Simulation summary

Crystal, Symmetry, Method, Remark, Volume [A^3/atom]
BaSr₄Zn, P4/mmm, r²SCAN+SOC, -, 48.1
Ba2Mg2BiSbH2, P21/m, rSCAN, -, 26.2
Pt2PdTe6, P-31m, rVV10, -, 26.5
AlZrTaO₆, P4₂nm, r²SCAN, -, 11.1
Sc₃NiZn₂, P2/m, r²SCAN+rVV10, -, 17.3
Fe4Pd3Pt2, Imm2, PBEsol, -, 13.5
Zn₂ZrF₈, C2/m, r²SCAN, -, 12.7
Ti₄CuNi, P4/mmm, HSE06, -, 14.9
Pt4S2Se3Te3, Cm, rVV10, -, 22.8
Mn₈FeCoPt₆, Fmmm, PBEsol, not the ground state, 13.6
MgCd4S5, R3m, r²SCAN, -, 24.9
TaPd₆Zn, P4/mmm, PET-MAD-S 1.6 (machine-learned potential), -, 14.9
CdGe₂O₅, P-1, r²SCAN, -, 11.2
Fe2TeSeS2, Pm, PBEsol, -, 15.9
TiTaW₂, Imm2, r²SCAN, -, 16.5
BeZn₃S₄, P-43m, SCAN+rVV10, -, 18.0